{"compound": "clean (0001) facet of Ru", "system": "reaction Hf(NMe2)4 → Hf(NMe2)3* + NMe2* (Hf(NMe2)4 = tetrakis(dimethylamido)hafnium) at a full inhibitor layer of C6H6 (bound by C6H6 → C6H6*; 2.5 per nm²), less one molecule per cell,, 1.57 nm² supercell", "method": "optB88-vdW//r2SCAN+rVV10", "remark": "not checked against measurements; the inhibitors move aside, over an unknown barrier", "transition-state energy relative to the separated reactants [eV]": -0.52, "activation barrier relative to the adsorbed state [eV]": 0.43, "ΔE‡ shift of the TS level by the inhibitor (inhibited − uninhibited, best site on each) [eV]": 2.04, "E(adsorbed products) − E(separated reactants) [eV]": -0.97}
{"compound": "amorphous In2O3", "system": "O atom (bonded to 3 In; to 4 In without the defect; 2.83 Å from the defect) at an O vacancy (charge +2; the missing O was bonded to 4 In; nearest metals In at 2.2 Å, In at 2.3 Å, In at 2.3 Å, In at 2.7 Å and In at 3.6 Å)", "method": "r2SCAN meta-GGA", "remark": "not checked against measurements; a learned potential made the glass; includes a lasting rearrangement of the glass; without the cell's charged background, about 0.2 eV higher per unit of positive charge; with the core hole its sign may differ", "O 1s binding energy shift without final-state effects, relative to the O average in the defect-free film [eV]": -0.08, "initial-state contribution to the O 1s binding energy shift, referenced to the same atom with no defect present [eV]": 0.12}
{"compound": "Rh (metallic rhodium)", "space_group": "Fm-3m, cubic", "system": "Ag_Rh at the (111) CTB", "method": "r2SCAN meta-GGA", "Bader charge on Ag at the site closest to the fault plane [e]": 0.06, "shortest interatomic distance from Ag at the site adjacent to the fault plane (closest site) [angstrom]": 2.725, "net atomic charge of Ag from Bader analysis, far from the fault [e]": 0.06, "nearest-neighbor distance of Ag far from the fault [angstrom]": 2.724, "ΔV_rel at a site remote from the fault plane [Å3]": 3.1}
{"compound": "sinoite (disilicon dinitride oxide)", "system": "Se at the N position, μ_i = μ_i(pure element) for every species", "method": "r2SCAN with HSE06 band edges", "remark": "not converged with the cell's size; not checked against measurements", "midgap formation energy [eV]": 4.98, "thermodynamically stable charge state at E_F = E_VBM + E_g/2 [e]": 1}